Crystal; Symmetry; System; Method; Remark; Result
hydrolysis of the W–O bond in the WO3 cluster model WO2(OH)-OWO2OH by H2O in aqueous solution; -; 1 further explicit water, in pure water, hydrolysis; r2SCAN-D4/SMD//B3LYP-D4; "this method missed its lab check; includes the metal's uptake of water; the metal may hold too few waters; forms with a further bridge, which can be much lower, were left out"; "complexation free energy at 25 °C (reactant complex minus separated reactants) -24.7 kJ/mol; free energy change from the separate reactants to the W-O bond-breaking transition state at 25 °C 8.0 kJ/mol; ΔG of the product complex vs. separated reactants (25 °C) -0.1 kJ/mol"
reaction H2* → 2 H* on Al-terminated θ-CuAl2(001) precovered with 21.9 H per nm²; -; lateral cell area: 1.46 nm²; harmonic transition-state theory on r2SCAN+rVV10//rev-vdW-DF2; "the same calculation in rev-vdW-DF2 missed its lab check on clean surfaces' barriers; the surface itself rearranges; the layer rearranges into a higher form than its reference, and a lower one may exist"; "log10 of the backward rate constant in site⁻¹ s⁻¹ at 300 °C and unit coverages 5.8; log10 of the reactive sticking coefficient at 300 °C, neglecting site blocking by the layer -11.4"
CH3CH2CH3 adsorbate on Ir(100); -; -; detailed balance with unit sticking on r2SCAN+rVV10//rev-vdW-DF2; the same calculation in rev-vdW-DF2 missed its lab check on binding energies; "log₁₀ of the desorption rate coefficient in s⁻¹ at 200 °C 9.3; log₁₀ of the desorption rate coefficient in s⁻¹ at 300 °C 10.2; log₁₀ of the desorption rate coefficient in s⁻¹ at 400 °C 10.9"
amorphous In-Ga-Zn oxide (In:Ga:Zn = 2:1:3); -; Ga atom (bonded to 5 O at 1.86 to 2.25 Å), defect-free, quenched sample 4; DFT (r2SCAN); "such values missed their lab check; a learned potential made the glass"; "nuclear quadrupole coupling constant C_Q of ⁷¹Ga -12.0 MHz; EFG asymmetry parameter η 0.57"
amorphous indium-gallium oxide (1:5 In:Ga); -; "O atom (bonded to 1 In and 2 Ga; 3.94 Å from the defect) at an O vacancy holding one H (charge +1; as H on metal; the missing O was bonded to 1 In and 2 Ga; nearest metals Ga at 1.7 Å, In at 2.1 Å, Ga at 2.3 Å, Ga at 3.2 Å and Ga at 3.4 Å)"; DFT (r2SCAN); "not checked against measurements; a learned potential made the glass; without the cell's charged background, about 0.2 eV higher per unit of positive charge; with the core hole its sign may differ"; "O 1s binding energy shift in the initial-state approximation, relative to the O mean in the pristine film -0.23 eV; O 1s binding energy shift without final-state effects, relative to the same atom in the absence of the defect 0.04 eV"
amorphous gallium-zinc oxide (1:1 Ga:Zn); -; "O atom (bonded to 1 Ga and 2 Zn; 3.34 Å from the defect) at interstitial H (charge -1; as H on metal; nearest metals Ga at 1.5 Å, Zn at 2.8 Å, Zn at 2.9 Å, Ga at 3.1 Å and Ga at 3.2 Å)"; DFT (r2SCAN); "not checked against measurements; a learned potential made the glass; usually not the lowest form at this charge; without the cell's charged background, about 0.2 eV higher per unit of positive charge; with the core hole its sign may differ"; "O 1s binding energy shift in the initial-state approximation, relative to the O mean in the pristine film -0.45 eV; O 1s binding energy shift without final-state effects, relative to the same atom in the absence of the defect 0.08 eV"
cubic ordered In0.25Al0.75P; P-43m; potassium substituting for indium, alloy with ordered site occupancies; DD-RSH-CAM; -; "d_min(K–P), q = +3 3.03 Å; Δr(K) from the lattice site, q = +3 0.95 Å; d_min(K–P), q = +1 2.84 Å; Δr(K) from the lattice site, q = +1 0.60 Å; d_min(K–P), q = 0 2.80 Å; Δr(K) from the lattice site, q = 0 0.57 Å"
cubic ordered In0.25Al0.75As; P-43m; silicon substituting for aluminum, chemically ordered alloy, elemental reservoirs (Δμi = 0 for all species); hybrid DFT (HSE06); not checked against measurements; "formation energy with the Fermi level at midgap 1.47 eV; ground-state defect charge for EF − EV = Eg/2 1 e; E_form at the VBM (q = +1) 0.39 eV; E_form at the VBM (q = -1) 4.44 eV"
rutile SnO2(110), hydroxylated with 4.7 terminal OH/nm² and 4.7 bridging OH/nm²; -; reaction O-H* + SnH4 → O-SnH3* + H2 (first ligand exchange), lateral cell area of 1.29 nm²; r2SCAN+rVV10; sensitive to the slab's thickness; "d(H–H) at the TS (bond formed) 0.88 Å; d(Sn–O) at the TS (bond formed) 2.26 Å; R(O-H) in the transition-state geometry, bond broken 1.37 Å; R(Sn-H) in the transition-state geometry, bond broken 2.01 Å; minimum possible magnitude of the imaginary frequency at the saddle point 319 cm⁻¹"
aqueous conversion of [Ca(C5H7O2)(OH)(H2O)3] (distorted octahedral, singlet, ligand bound by 2 carbonyl O) to [Ca(C5H7O2)(OH)(H2O)4] (capped trigonal prismatic, singlet, ligand bound by 2 carbonyl O); -; "balanced by liquid water; ligand, in any protonation state: acetylacetonate"; ωB97M-V/SMD//B3LYP-D4 with no outer waters; not checked against measurements; standard-state Gibbs free energy change (25 °C) 8.3 kJ/mol
(001) facet of SnF4; -; reaction Sn* + 4 F* + 4 Zn(C2H5)2(g) → Sn vacancy + Sn(C2H5)4(g) + 4 ZnF(C2H5)(g) at a top Sn atom (originally bonded to 6 F), A = 1.65 nm² per surface cell; ωB97M-V//r2SCAN+rVV10; r2SCAN+rVV10 missed its lab check on which materials etch; overall reaction energy per atom removed 2.35 eV
RuO2; P42/mnm; He migration by the interstitial mechanism; RPBE on rescaled r2SCAN geometries; "not checked against measurements; run without spin, though r2SCAN would give the crystal moments"; "activation energy for migration along [001] neglecting zero-point energy 0.05 eV; ZPE-corrected migration barrier in the [001] direction (ZPE from r2SCAN) 0.04 eV"
α-cristobalite SiO2(101) with 4.9 single silanols per nm²; -; loss peak (mostly the O-H stretch of hydrogen-bonded OH bonded to Si) in the infrared difference spectrum (after less before, reacting groups only, field normal to the surface, 20 cm-1 line width) of the step O-HfCl3* + H2Se → O-HfCl2(SeH)* + HCl (earlier: HfCl4 binds at O-H and loses Cl as HCl), 1.6 nm² cell; r2SCAN+rVV10; "such values missed their lab check in r2SCAN+rVV10; the product may have lower forms"; harmonic wavenumber 3634 cm⁻¹
Si-H bond breaking of SiH2(CH3)-H, modeling H-rich SiC or SiCO, by HF2⁻ in aqueous medium; -; associative pathway, 3 additional explicit waters, etchant concentration 1 mol/L; PBE0-D3(BJ)/SMD//B3LYP-D4; "this method missed its lab check; the change with temperature is unreliable"; per-bond log10 TST rate (rate in s⁻¹) for 1 M etchant at T = 80 °C -0.7
Ru; P63/mmc; randomly placed Nb atoms on Ru sites, 3.1 per 100 lattice sites; r2SCAN on PBEsol geometries; -; "approximate relative contribution of ruthenium to the PDOS at EF 98 %; approximate relative contribution of niobium to the PDOS at EF 2 %"
beta-Ga2O3; -; nitrogen substituting for oxygen paired with zinc substituting for gallium, q = +3, S = 1/2, Ga site (4 O neighbors, d_avg = 1.84 Å) and O site (3 Ga neighbors, d_avg = 1.91 Å), near-Cs symmetry; r2SCAN on HSE06 geometries; -; "net spin magnetization summed over all Ga sites 0.03 electrons; net spin magnetization summed over all N sites 0.64 electrons; net spin magnetization summed over all O sites 0.31 electrons; net spin magnetization summed over all Zn sites 0.02 electrons"
zinc-blende Si0.5Ge0.5; -; iron substituting for silicon, an ordered alloy, charge -1, spin 5/2, about Td symmetry, nucleus: Si with 4 Ge at 2.39 to 2.40 Å, 3.93 Å from the atom with the most spin, mean of 12 alike; hybrid DFT (HSE06); "the ground state is unsure; the isotropic part lacks core polarization"; "²⁹Si A-tensor principal component of least magnitude -3.41 MHz; ²⁹Si principal hyperfine coupling constant (intermediate in magnitude) -3.42 MHz; ²⁹Si principal hyperfine coupling constant of largest magnitude -5.56 MHz"
gas-phase oxidative addition Ru(cymene) + H2S → RuH(cymene)(SH); -; cymene: p-cymene; r2SCAN-D4//ωB97X-D3(BJ) (ωB97X-V for some structures); the same calculation in ωB97M-V missed its lab check on activation energies; 298 K activation enthalpy for the triplet channel measured from the separated-reactant asymptote -108.8 kJ/mol
zinc-blende GaP; F-43m; Cu on Ga's site, charge 0, spin 1, about C3v symmetry, nucleus: Ga with 4 P at 2.34 to 2.37 Å, 3.9 Å from the atom with the most spin, mean of 3 alike; r2SCAN on HSE06 geometries; sensitive to the k-mesh; net spin within the atom's Voronoi cell -0.001 electrons
solution-phase equilibrium [Ta(C2H3O2)(OH)5]⁻ ⇄ [TaO(C2H3O2)(OH)4]²⁻ + H⁺ (solvent: water); -; ligand, in any protonation state: acetate; r2SCAN-D4/SMD//B3LYP-D4 with no outer waters and a literature proton hydration energy; "the same calculation in ωB97M-V/SMD missed its lab check; the method's mean absolute error on like measurements is 4.0 log units"; negative base-10 logarithm of the acid dissociation constant at 25 °C 10.7
monoclinic HfO2; P21/c; S on O's site next to Y on Hf's site, charge +3, on the O site with 3 Hf at 2.04 to 2.14 Å; DFT (r2SCAN); -; "net Bader charge of one oxygen atom located 1.7 Å from the centre of the defect -1.23 e; net Bader charge of one oxygen atom located 2.2 Å from the centre of the defect -1.38 e; net Bader charge of one oxygen atom located 2.4 Å from the centre of the defect -1.33 e; net Bader charge of one hafnium atom located 2.6 Å from the centre of the defect 2.56 e; net Bader charge of one hafnium atom located 2.9 Å from the centre of the defect 2.58 e; Bader charge on a single O atom at 3.1 Å from the defect centre, the lower of 2 distinct values there -1.36 e"
aniline adsorbed on β-Si3N4(10-10) with 4.5 NH2 and 4.5 NH per nm²; -; undissociated, 0.76 molecules/nm²; r2SCAN+rVV10; -; "adsorbate charge state from Bader charge analysis (net charge, electron gain negative) 0.01 e; ΔE_vac on adsorption -0.05 eV"
Ru(0001)/w-AlN(0001)/Ru(0001) junction in short circuit; -; 8 cation planes thick, hcp Ru strained to fit the film, abrupt single-domain model, with 2/3 N added for each outermost cation at its top interface, polarized away from the top interface; r2SCAN+rVV10; "not checked against measurements; sensitive to the k-mesh in the reference capacitor"; top-contact Schottky barrier for electrons minus that of the stoichiometric contact -1.21 eV
t-ZrO2:Gd (P42/nmc) with 12.5% Gd on the cation sublattice and 3.12% charge-compensating V_O on the O sublattice; -; epitaxially strained to the (111) plane of the polar phase at 0% biaxial strain, in its own lowest-energy orientation, single Zr28Gd4O62 SQS; DFT (PBEsol); "the same calculation in r2SCAN+rVV10 missed its lab check; a more distorted form of the stress-free polar phase is lower; the tetragonal cell is distorted, and is tetragonal only on average"; energy referenced to the polar Pca21 film -46.1 meV per formula unit